Simulation summary

## VSe₂, 2D sheet
WC results
remark: doubtful
largest single-site spin moment (m_max): 0.533 Bohr magnetons

## BiSbAs₂SeTe₅ [Cm, No. 8]
HSE06@PBE results
remark: doubtful: the step to a band edge, which was taken from another method's bands, may not hold here
theoretical electronic band gap: 0.00 eV